{"formula": "amorphous HfO2 surface at a coverage of 6.7 F atoms per nm²", "case": "surface Hf atom (bonded to 7 O, and to F of the adsorbate; 4.5 Å below the adsorbate-free surface's top heavy atom) beside reacted ClF3 (split into ClF2 (on Hf) and F (on Hf)), adsorbate coverage of 0.84 per nm²", "xc": "HSE06 ΔSCF on r²SCAN+rVV10 geometries", "remark": "its lab check passed, but had no case like this; one small patch, and a learned potential made the glass; the surface is metastable, as it has a lower form; its calibration, in a metal, may not carry over; other products may be lower; less sure for a transition metal in a compound", "core-level Hf 4f7/2 binding energy (from the vacuum level of the adsorbate-free surface, calibrated to one measured line) [eV]": 22.04}